DFT results

When tetragonal Sr2CuO2Br2 in I4/mmm is calculated with optB88-vdW, the density of states within about 0.4 eV of the Fermi level is 0.145 states/eV per atom.
When a Sb_Hf center (site 1 of 2) in trigonal Hf2MoSiC4 in P3m1 (1 in every 8 substituted) is calculated with GGA-PBEsol (remark: doubtful), the density of states within about 0.4 eV of the Fermi level is 0.438 states/eV per atom.
We ran r²SCAN on monoclinic IrPt3Si4 in Pm and found that its density of states within about 0.4 eV of the Fermi level is 0.210 states/eV per atom.
When trigonal Pt4Al2P3I3 in P3m1 is calculated with GGA-PBE, the density of states within about 0.4 eV of the Fermi level is 0.356 states/eV per atom.
When a Cr_Ni center in tetragonal Ni2AlO4 in I4_1/amd (1 in every 8 substituted) is calculated with GGA-PBE (remark: not the ground state; doubtful), the density of states within about 0.4 eV of the Fermi level is 0.440 states/eV per atom, the spin polarisation near the Fermi level is 8.98 % and the largest spin moment on one atom is 2.167 μB.
When a Zn_Ni center in CaF2-type NiSi2 (Zn doping level: 25%) is calculated with RPBE, the density of states within about 0.4 eV of the Fermi level is 0.412 states/eV per atom.
When an As_Si center (next to 6 Co and 3 Ti) in hexagonal TiCoSi in P-62m (As doping level: 16.7%) is calculated with LAK, the density of states within about 0.4 eV of the Fermi level is 0.653 states/eV per atom.
We ran GGA-PBE on a S_I center in tetragonal NaScN2I2 in P4/mbm (S doping level: 25%) and found that its density of states within about 0.4 eV of the Fermi level is 0.392 states/eV per atom.
We ran GGA-PBE on a neutral Ga-on-Au antisite in AuGaO2 in P63/mmc (32-atom cell) and found that its density of states within about 0.4 eV of the Fermi level is 0.047 states/eV per atom.
We ran WC on cubic YB6 in Pm-3m and found that its density of states within about 0.4 eV of the Fermi level is 0.119 states/eV per atom.
We ran rev-vdW-DF2 on a Si_Ti^0 center in C54-TiSi2 (supercell of 36 atoms) and found that its density of states within about 0.4 eV of the Fermi level is 0.402 states/eV per atom.
When Au substituting for Pd in Pd in Fm-3m (1 in 27) is calculated with r²SCAN (remark: doubtful), the density of states within about 0.4 eV of the Fermi level is 1.521 states/eV per atom.
We ran GGA-PBE on monoclinic Si6C3SnGe2 in Cm and found that its density of states within about 0.4 eV of the Fermi level is 0.083 states/eV per atom.
When Sn substituting for Al (site 2 of 3) in ReAl6 in Cmcm (1 in 24) is calculated with r²SCAN, the density of states within about 0.4 eV of the Fermi level is 0.245 states/eV per atom.
We ran LDA on orthorhombic Hf3VO8 in C222 (remark: doubtful) and found that its density of states within about 0.4 eV of the Fermi level is 0.282 states/eV per atom and its spin polarisation near the Fermi level is 96.55 %.
We ran GGA-PBEsol on CePd2Si2 in I4/mmm (under -1.6% of biaxial strain in the (001) plane) and found that its density of states within about 0.4 eV of the Fermi level is 1.563 states/eV per atom.
We ran GGA-PBE on In substituting for Ge (site 2 of 2) in Ge2Si3C3Sn2 in R3m (25% In) and found that its density of states within about 0.4 eV of the Fermi level is 0.108 states/eV per atom.
When a V_Hf^0 center in trigonal Hf2TaC3 in P-3m1 (supercell of 24 atoms) is calculated with GGA-PBEsol, the density of states within about 0.4 eV of the Fermi level is 0.282 states/eV per atom.
We ran GGA-PBE on a Hf_Nb center (3-fold site) in hexagonal Nb4AlC3 in P6_3/mmc (Hf doping level: 4.17%) and found that its density of states within about 0.4 eV of the Fermi level is 0.274 states/eV per atom.
When a Bi_Te center (next to 3 Mo) in trigonal TaMoSe2Te2 in P3m1 (12.5% Bi doping, +1.2% biaxial strain in the (0001) plane) is calculated with rev-vdW-DF2 (remark: doubtful), the density of states within about 0.4 eV of the Fermi level is 0.570 states/eV per atom.
We ran r²SCAN on trigonal Ag9GaSn2 in P-3m1 and found that its density of states within about 0.4 eV of the Fermi level is 0.306 states/eV per atom, its highest zone-centre vibration of the computed cell is 151.2 cm⁻¹ and its energy of mixing from Ag3Ga and Ag3Sn in the Pm-3m structure is 9.688 meV/atom.
When a S_Se^0 center (next to 3 W) in trigonal WHfS2Se2 in P3m1 (supercell of 24 atoms) is calculated with LAK, the density of states within about 0.4 eV of the Fermi level is 0.132 states/eV per atom.
We ran PBE+rVV10L on a V_Re^0 center in tetragonal WReO6 in P4/mmm (supercell of 32 atoms) (remark: doubtful) and found that its density of states within about 0.4 eV of the Fermi level is 0.441 states/eV per atom.
We ran LDA on a Zn_Co center in rhombohedral Fe3Co in R-3m (Zn doping level: 12.5%) and found that its density of states within about 0.4 eV of the Fermi level is 1.079 states/eV per atom, its spin polarisation near the Fermi level is -3.64 %, its net spin moment of the cell is 63.28 μB and its largest spin moment on one atom is 2.177 μB.
We ran GGA-PBE on a Ru_Bi^0 center in rhombohedral BiRuO3 in R3c (supercell of 30 atoms) and found that its density of states within about 0.4 eV of the Fermi level is 0.608 states/eV per atom.
When C15 ScIr2 is calculated with GGA-PBE, the density of states within about 0.4 eV of the Fermi level is 0.737 states/eV per atom.
We ran PBE+D3(BJ) on a Se_S^0 center (site 2 of 3) in trigonal TaMoS3Se in P3m1 (supercell of 24 atoms) (remark: doubtful) and found that its density of states within about 0.4 eV of the Fermi level is 0.349 states/eV per atom.
When a V_O^0 center (next to 2 W) in orthorhombic IrWO5 in Amm2 (supercell of 28 atoms) is calculated with r2SCAN+rVV10, the density of states within about 0.4 eV of the Fermi level is 0.314 states/eV per atom.
When a neutral Si vacancy (site 3 of 3) in GeSi3C3Sn in P3m1 (32-atom cell) is calculated with GGA-PBE, the density of states within about 0.4 eV of the Fermi level is 0.169 states/eV per atom.
When MnP-type PdGe in Pnma is calculated with r²SCAN, the density of states within about 0.4 eV of the Fermi level is 0.260 states/eV per atom.
We ran LDA on an As_Te center (site 3 of 3) in trigonal Ti4S2Se3Te3 in P3m1 (1 in every 9 substituted) and found that its density of states within about 0.4 eV of the Fermi level is 0.719 states/eV per atom.
We ran PBE+D3(BJ) on trigonal CuSb2GaTe5 in P3m1 and found that its density of states within about 0.4 eV of the Fermi level is 0.351 states/eV per atom.